DFT results

InGaZnO₄ (amorphous), O atom (neighbours Ga at 1.83 Å (which has 4 O), Ga at 1.87 Å (4 O), In at 2.17 Å (6 O)), defect-free quenched configuration #7
functional: LAK ΔSCF on r²SCAN geometries
remark: not checked against measurements; a learned potential made the glass
oxygen 1s core-level binding energy minus its mean value in the film without defects: 0.04 eV

amorphous In-Zn oxide (In:Zn = 1:1), O atom (neighbours Zn at 1.93 Å (which has 4 O), Zn at 1.98 Å (3 O), In at 2.18 Å (5 O), In at 2.44 Å (5 O); 2.83 Å from the defect) at an O vacancy holding two H (charge 0; as two H on metals; the missing O was bonded to 2 In and 1 Zn; nearest metals Zn at 1.9 Å, In at 2.0 Å, In at 2.1 Å, In at 3.1 Å and In at 3.4 Å)
functional: r²SCAN ΔSCF
remark: not checked against measurements; a learned potential made the glass; includes a lasting rearrangement of the glass
oxygen 1s core-level binding energy minus its mean value in the film without defects: 0.09 eV